Computed values

When H|Ge1Si1|H at +0.45% strain with 15×10¹² electrons per cm² is calculated with r²SCAN, the band gap change due to the Stark effect is 20 meV. We ran VASP (PBE, rigid bands) on CN|Si4|CH3 at −2.5% strain with 22×10¹² electrons per cm² and found that its band gap change due to the Stark effect is -37 meV, its V$_{G}$ is -1.51 V and its capacitive equivalent oxide thickness (CET) is 1.78 nm. When CN|Si1Ge2Si1|H at +0.5% strain with 4×10¹² electrons per cm² is calculated with VASP (PBE, rigid bands), the band gap change due to the Stark effect is -64 meV, the V$_{G}$ is -2.70 V and the capacitive equivalent oxide thickness (CET) is 1.95 nm. We ran r²SCAN on H|Si5|H at −1.5% strain with 8×10¹² holes per cm² and found that its band gap change due to the Stark effect is -56 meV.